KTiO(BO3) [P3]
functional: r²SCAN, static, by perturbation theory
powder's static d: 12.13 pm/V
static d for like polarisations in the best direction: 21.74 pm/V

KAlTiO4 [Pnn2]
functional: r²SCAN, static, by perturbation theory
powder's static d: 1.75 pm/V
static d for like polarisations in the best direction: 2.72 pm/V

Zn4Si2O7(OH)2·H2O [Imm2]
functional: r²SCAN, static, by perturbation theory
powder's static d: 0.30 pm/V
static d for like polarisations in the best direction: 0.69 pm/V

NaSb3O4I2 [P1]
functional: r²SCAN, static, by perturbation theory
powder's static d: 10.94 pm/V
static d for like polarisations in the best direction: 16.70 pm/V

Ag3PS4 [Pmn2_1]
functional: r²SCAN, static, by perturbation theory
powder's static d: 8.80 pm/V
static d for like polarisations in the best direction: 17.19 pm/V

KInI2Br2 [Cc]
functional: r²SCAN, static, by perturbation theory
powder's static d: 5.97 pm/V
static d for like polarisations in the best direction: 9.76 pm/V

PbCO3 [R3m]
functional: PBEsol, static, by perturbation theory
powder's static d: 7.47 pm/V
largest static d for like polarisations: 11.13 pm/V

SnNbO3F [Cc]
functional: r²SCAN, static, by perturbation theory
powder's static d: 9.63 pm/V
largest static d for like polarisations: 18.77 pm/V

K2Se3 [Cmc2_1]
functional: PBEsol, static, by perturbation theory
powder's static d: 546.22 pm/V
largest static d for like polarisations: 931.75 pm/V

Li3Ta2VO9 [P3c1]
functional: r²SCAN, static, by perturbation theory
powder's static d: 14.56 pm/V
static d for like polarisations in the best direction: 22.99 pm/V

SrBeSiO4 [R3]
functional: r²SCAN, static, by perturbation theory
powder's static d: 0.90 pm/V
largest static d for like polarisations: 1.32 pm/V

Li10Ti2Si3O15 [Cmc21]
functional: r²SCAN, static, by perturbation theory
powder's static d: 1.39 pm/V
static d for like polarisations in the best direction: 3.39 pm/V

Li2SiO3 [Cmc2_1]
functional: r²SCAN, static, by perturbation theory
powder's static d: 0.29 pm/V
static d for like polarisations in the best direction: 0.67 pm/V